HSE06 gives a Tl_Cs center in CsF7HI (P-1, no. 2) (site fraction 1/4) a substitution energy of 2.45 eV.

MS-B86bl gives a B_Si center (next to 3 Ge and 1 Sn) in GeSi2Sn (R-3m, no. 166) (site fraction 1/16) (remark: doubtful: it includes the strain energy of another functional's geometry) a substitution energy of 1.24 eV.

r2SCAN+D3(BJ)-ATM gives a Zr_Cu center in chalcopyrite copper indium ditelluride (site fraction 1/8) (remark: doubtful) a substitution energy of 0.73 eV.

PET-OMAD-S (machine-learned potential) predicts that an Y_V center in L12 Rh3V (site fraction 1/8) has a substitution energy of -0.29 eV.

HSE06+D3(BJ) predicts that Zr substituting for Ti in TiSn3S2Se6 (P3m1) (1 in 4) (remark: doubtful: it includes the strain energy of another functional's geometry) has a substitution energy of -1.00 eV.

r2SCAN predicts that a K_Ba center in BaSr (P63/mmc, no. 194) (site fraction 1/18) has a substitution energy of 0.36 eV.

MACE-MPA-0 (machine-learned potential) predicts that an In_Nb center in palmierite-type Ba3Nb2O8 (R-3m, no. 166) (site fraction 1/4) has a substitution energy of 8.54 eV.

r2SCAN gives Zr substituting for Ta in TaAl2 (Pnma) (1 in 8) a substitution energy of -0.58 eV.